## AlH(CH3)(a) → Al(CH3)(a) + H(a) on the Al-terminated (110) face of Al3Ta
RPBE//rev-vdW-DF2 results
remark: the top lies below the separated reactants or products
intrinsic activation energy of the surface step, from the adsorbed reactant: 0.41 eV

## a-SiO2 (4.1 OH/nm²), reaction O-H* + Ru(dmbd)(CO)3 → O-Ru(CO)3(dmbd·H)* (Ru(dmbd)(CO)3 = tricarbonyl(2,3-dimethylbutadiene)ruthenium) at a full inhibitor layer of acetic acid (bound by AcOH + OH* → C2H3O2* + H2O; 3.4 per nm²), less one molecule per cell,, A = 1.45 nm², P = 10 Pa
transition-state theory on optB88-vdW//r2SCAN+rVV10 results
remark: not checked against measurements; one patch of a glass that a learned potential made; the product can fall back, so it assumes a further step that takes 1 s; the slab has a lower form; with estimated vibrations
log10 of the net rate per site in s⁻¹ at 150 °C, ignoring competing reactions: -6.6
log10 of the net rate per site in s⁻¹ at 250 °C, ignoring competing reactions: -8.1
log10 of the net rate per site in s⁻¹ at 350 °C, ignoring competing reactions: -9.2